[PBEsol] Cd1 Li2 Se1 Sn1 Te3 [Cm]: formation energy = -0.6 eV/atom
[PBEsol] Ir2 Mg1 Sc3 [P4/mmm]: formation energy = -0.7 eV/atom